DFT results

compound & method & remark & result \\
\hline
amorphous B0.6La0.4O0.91N0.39 on monolayer WSe2 & r2SCAN with hybrid band edges & a learned potential made the glass; this method failed its lab check & ΔE_c (B₀.₆La₀.₄O₀.₉₁N₀.₃₉ relative to WSe₂) 2.305 eV; ΔE_v (WSe₂ relative to B₀.₆La₀.₄O₀.₉₁N₀.₃₉) 0.961 eV \\
ML WS₂ in contact with Co(10-10) & r2SCAN+rVV10 with HSE06 band edges & this method failed a lab check: a barrier's change between two contacts, against spectra & Φ_Bn 0.707 eV; Φ_Bp 1.359 eV \\
Fm-3m TiN(100) on P42/m PdS(001) & r2SCAN+rVV10 & - & smallest cross-interface atomic separation 1.98 Å; interface dipole barrier -2.42 eV \\
MoB on a Ga₂AsP(001) substrate & r²SCAN & - & interface energy E_int 1.86 J m⁻² \\
LaLu0.75Y0.25O3/BaSnO3 on BaSnO3(001) & a dielectric-dependent hybrid + SOC & - & ΔE_v (LaLu₀.₇₅Y₀.₂₅O₃ relative to BaSnO₃) 0.829 eV; theoretical bandgap of LaLu₀.₇₅Y₀.₂₅O₃ 6.626 eV; theoretical bandgap of BaSnO₃ 3.031 eV \\
Al on an α-Ga₂O₃(0001) substrate & r2SCAN with HSE06 band edges & this method failed its lab check & Φ_Bn -0.29 eV; Φ_Bp 4.91 eV \\
B1 KI(110)/rhombohedral GeTe(11-20) & r2SCAN+rVV10 with HSE06 band edges & - & ΔE_v (KI relative to GeTe) -1.82 eV; ΔE_c (KI relative to GeTe) 2.19 eV \\
film of TaN(10-10) (P-62m) on triclinic Ca₂V₂O₇(001) & r2SCAN+rVV10 with HSE06 band edges & this method failed a lab check: a barrier's change between two metals on one substrate & Φ_Bn 0.65 eV; Φ_Bp 3.86 eV \\
tetragonal LaOF(101)/monoclinic AlNbO₄(001) junction & r2SCAN+rVV10 & - & W_sep 0.97 J m⁻²; smallest cross-interface atomic separation 1.80 Å; interface dipole barrier -0.70 eV \\
orthorhombic BeSiN₂(010)/orthorhombic Sr₂Ge(100) junction & r2SCAN+rVV10 & - & W_sep 1.48 J m⁻²; smallest cross-interface atomic separation 2.40 Å; interface dipole barrier 2.06 eV \\
YCo₂ on a β-Ga₂O₃(001) substrate & r2SCAN with HSE06 band edges & this method failed its lab check & Φ_Bn -0.09 eV; Φ_Bp 4.28 eV \\
I-42d ZnSnAs2(110) on P-4m2 InGaAs2(112) [zincblende (110)], fit 2 & r2SCAN+rVV10 with HSE06 band edges & not checked against measurements & ΔE_v (ZnSnAs₂ relative to InGaAs₂) 0.00 eV; ΔE_c (ZnSnAs₂ relative to InGaAs₂) 0.08 eV \\
palmierite-type Sr₃V₂O₈(0001)/monoclinic Ta₂O₅(100) junction & r2SCAN+rVV10 & - & W_sep 1.04 J m⁻²; smallest cross-interface atomic separation 1.97 Å; interface dipole barrier -3.05 eV \\
tetragonal CdSnP₂(101)/tetragonal CdSiAs₂(101) & r2SCAN+rVV10 with HSE06 band edges & not checked against measurements & ΔE_v (CdSnP₂ relative to CdSiAs₂) -0.18 eV; ΔE_c (CdSnP₂ relative to CdSiAs₂) -0.43 eV \\
Ni(111) deposited on tetragonal zirconia-type ZrO₂(001) & r2SCAN+rVV10 & - & separation between the metal and substrate slabs 1.68 Å \\
MoP on AlN(10-10) & r2SCAN with HSE06 band edges & this method failed its lab check & Φ_Bn 2.18 eV; Φ_Bp 3.43 eV \\